rev-vdW-DF2 gives Zr4AlC3 in P63/mmc (remark: doubtful: it includes the strain energy of another functional's geometry) a ΔHf of -0.87 eV/atom.